compound; system; method; remark; TS Ni···Cl distance (bond cleavage) [Å]; net charge on the adsorbate at the saddle point (Bader partitioning) [e]; ZPE correction to the forward barrier [eV]
decomposition of NiCl2* to NiCl* + Cl* on Al/Ni-terminated NiAl(110) preloaded with 7.5 Cl/nm²; A = 0.94 nm²; rev-vdW-DF2; "the saddle has no imaginary mode on a rigid slab; the layer rearranges into a higher form than its reference, and a lower one may exist"; 3.31; -1.53; -0.02